crystal  symmetry  system  functional  result
LaFeCoB2  I-4m2  neutral La-on-Fe antisite defect (La_Fe), 25-site supercell, all Δμ = 0 relative to the elemental phases  r2SCAN+rVV10  E_form 5.17 eV
WRu2Zn  Fm-3m  -  HSE06 hybrid DFT  electronic DOS in a window of about ±0.4 eV centered on the Fermi energy 0.075 states/eV per atom
Ni6Zn2N  P4/mmm  Zn-site Mg (Mg_Zn), 1 out of 8  DFT (PBEsol)  electronic DOS in a window of about ±0.4 eV centered on the Fermi energy 0.757 states/eV per atom
ScAgTe2  R3m  neutral Te-site vacancy (V_Te) (4-fold site), supercell of 28 atoms  HSE06 hybrid DFT  calculated maximum gap around the Fermi energy 1.199 eV; calculated HOMO-LUMO energy gap ΔE_HL 1.199 eV